DFT results

vdW-DF-cx run on Al3As2GaNP (space group Amm2) finished: E_mix (ref. Al3GaN2As2 and Al3GaP2As2, both Amm2) = 80.85 meV atom⁻¹